VFe2Pd8 [C2/m, monoclinic] by r²SCAN -> ⟨q_Bader⟩(V) 1.26 e, ⟨q_Bader⟩(Fe) 0.78 e, ⟨q_Bader⟩(Pd) -0.35 e
KCaCu2Cl6 [P-1] by r²SCAN+U+rVV10 -> ⟨q_Bader⟩(K) 0.87 e, ⟨q_Bader⟩(Ca) 1.60 e, ⟨q_Bader⟩(Cu) 0.82 e, ⟨q_Bader⟩(Cl) -0.68 e
LaPTe [P21/m, monoclinic] by r²SCAN+rVV10 -> ⟨q_Bader⟩(La) 1.65 e, ⟨q_Bader⟩(P) -0.66 e, ⟨q_Bader⟩(Te) -0.99 e
Ta5V5Si6 [Amm2, orthorhombic] by r²SCAN -> ⟨q_Bader⟩(Ta) 0.80 e, ⟨q_Bader⟩(V) 0.82 e, ⟨q_Bader⟩(Si) -1.35 e
C11H9CdN7O4 [P-1, triclinic] by r²SCAN+rVV10 -> ⟨q_Bader⟩(Cd) 1.34 e, ⟨q_Bader⟩(C) 0.34 e, ⟨q_Bader⟩(O) -0.64 e, ⟨q_Bader⟩(N) -0.53 e, ⟨q_Bader⟩(H) 0.13 e
CaPd2Bi [Fm-3m, cubic] by r²SCAN -> ⟨q_Bader⟩(Ca) 1.36 e, ⟨q_Bader⟩(Pd) -0.66 e, ⟨q_Bader⟩(Bi) -0.05 e
Nb3Fe8Ni [R3m, rhombohedral] by r²SCAN -> ⟨q_Bader⟩(Nb) 0.98 e, ⟨q_Bader⟩(Fe) -0.33 e, ⟨q_Bader⟩(Ni) -0.30 e
Tl2HgSiS4 [I-42m] by r²SCAN+rVV10 -> ⟨q_Bader⟩(Tl) 0.63 e, ⟨q_Bader⟩(Hg) 0.59 e, ⟨q_Bader⟩(Si) 2.66 e, ⟨q_Bader⟩(S) -1.13 e
NaAgPdF6 [P-31c, trigonal] by r²SCAN -> ⟨q_Bader⟩(Na) 0.91 e, ⟨q_Bader⟩(Ag) 0.98 e, ⟨q_Bader⟩(Pd) 1.82 e, ⟨q_Bader⟩(F) -0.62 e
Ba2VSi2O8 [P4bm] by r²SCAN+U -> ⟨q_Bader⟩(Ba) 1.67 e, ⟨q_Bader⟩(V) 2.17 e, ⟨q_Bader⟩(Si) 3.31 e, ⟨q_Bader⟩(O) -1.51 e
Ag8CuF6 [P-1, triclinic] by r²SCAN -> ⟨q_Bader⟩(Ag) 0.38 e, ⟨q_Bader⟩(Cu) 1.36 e, ⟨q_Bader⟩(F) -0.74 e
Sr9Ni7O21 [R-3c, rhombohedral] by r²SCAN+U -> ⟨q_Bader⟩(Sr) 1.62 e, ⟨q_Bader⟩(Ni) 1.42 e, ⟨q_Bader⟩(O) -1.17 e
TiRuRhGa [F-43m, cubic] by r²SCAN -> ⟨q_Bader⟩(Ti) 1.50 e, ⟨q_Bader⟩(Ru) -0.87 e, ⟨q_Bader⟩(Rh) -1.00 e, ⟨q_Bader⟩(Ga) 0.37 e
Hf2Ni3 [I4/mmm, tetragonal] by r²SCAN -> ⟨q_Bader⟩(Hf) 1.48 e, ⟨q_Bader⟩(Ni) -0.99 e
AgAl2Te3Br [Cm, monoclinic] by r²SCAN+rVV10 -> ⟨q_Bader⟩(Ag) 0.22 e, ⟨q_Bader⟩(Al) 2.04 e, ⟨q_Bader⟩(Te) -1.19 e, ⟨q_Bader⟩(Br) -0.75 e
Sr2Pt3CuAl4 [P-4m2, tetragonal] by r²SCAN -> ⟨q_Bader⟩(Sr) 1.40 e, ⟨q_Bader⟩(Pt) -2.85 e, ⟨q_Bader⟩(Cu) -0.94 e, ⟨q_Bader⟩(Al) 1.67 e
Sc6Te2S [C2/m, monoclinic] by r²SCAN -> ⟨q_Bader⟩(Sc) 0.93 e, ⟨q_Bader⟩(Te) -1.88 e, ⟨q_Bader⟩(S) -1.85 e
Hf2TiFe2Pd2As4 [Pm, monoclinic] by r²SCAN -> ⟨q_Bader⟩(Hf) 1.68 e, ⟨q_Bader⟩(Ti) 1.42 e, ⟨q_Bader⟩(Fe) 0.12 e, ⟨q_Bader⟩(Pd) -0.53 e, ⟨q_Bader⟩(As) -0.99 e
Hf10Ge7 [P-31m, trigonal] by r²SCAN -> ⟨q_Bader⟩(Hf) 1.22 e, ⟨q_Bader⟩(Ge) -1.74 e
SrAc2PtO6 [P21/c, monoclinic] by r²SCAN -> ⟨q_Bader⟩(Sr) 1.55 e, ⟨q_Bader⟩(Pt) 1.56 e, ⟨q_Bader⟩(Ac) 2.26 e, ⟨q_Bader⟩(O) -1.27 e
Ti2Cr4Zn3C3 [C2/c, monoclinic] by r²SCAN -> ⟨q_Bader⟩(Ti) 1.56 e, ⟨q_Bader⟩(Cr) 0.90 e, ⟨q_Bader⟩(Zn) -0.53 e, ⟨q_Bader⟩(C) -1.71 e
Mg4AgIn3 [P4/mmm, tetragonal] by r²SCAN -> ⟨q_Bader⟩(Mg) 1.47 e, ⟨q_Bader⟩(Ag) -1.81 e, ⟨q_Bader⟩(In) -1.35 e
Co3Si [Pmmn, orthorhombic] by r²SCAN -> ⟨q_Bader⟩(Co) -0.06 e, ⟨q_Bader⟩(Si) 0.17 e
Li2Cd3Br8 [C2/m, monoclinic] by r²SCAN+rVV10 -> ⟨q_Bader⟩(Li) 0.90 e, ⟨q_Bader⟩(Cd) 1.09 e, ⟨q_Bader⟩(Br) -0.64 e
LiTl3F4 [Pmn21, orthorhombic] by r²SCAN -> ⟨q_Bader⟩(Li) 0.91 e, ⟨q_Bader⟩(Tl) 0.80 e, ⟨q_Bader⟩(F) -0.83 e
TiSnF6 [C2/c, monoclinic] by r²SCAN -> ⟨q_Bader⟩(Ti) 2.54 e, ⟨q_Bader⟩(Sn) 1.71 e, ⟨q_Bader⟩(F) -0.71 e
TiPtZn [P-3m1, trigonal] by r²SCAN -> ⟨q_Bader⟩(Ti) 1.55 e, ⟨q_Bader⟩(Pt) -1.65 e, ⟨q_Bader⟩(Zn) 0.11 e
SrAl4O7 [C2/c] by r²SCAN -> ⟨q_Bader⟩(Sr) 1.67 e, ⟨q_Bader⟩(Al) 2.57 e, ⟨q_Bader⟩(O) -1.70 e
CaCo4P2 [P42/mnm, tetragonal] by r²SCAN -> ⟨q_Bader⟩(Ca) 1.33 e, ⟨q_Bader⟩(Co) 0.10 e, ⟨q_Bader⟩(P) -0.86 e
MgMnAu4Al2 [R-3m, rhombohedral] by r²SCAN -> ⟨q_Bader⟩(Mg) 1.64 e, ⟨q_Bader⟩(Mn) 0.97 e, ⟨q_Bader⟩(Au) -1.49 e, ⟨q_Bader⟩(Al) 1.68 e
ordered Ba0.375Sr0.5Ca0.125 [Immm, orthorhombic] by r²SCAN -> ⟨q_Bader⟩(Ba) 0.40 e, ⟨q_Bader⟩(Sr) -0.16 e, ⟨q_Bader⟩(Ca) -0.57 e
TiCoPdZn [P4mm, tetragonal] by r²SCAN -> ⟨q_Bader⟩(Ti) 1.43 e, ⟨q_Bader⟩(Co) -0.69 e, ⟨q_Bader⟩(Pd) -0.92 e, ⟨q_Bader⟩(Zn) 0.18 e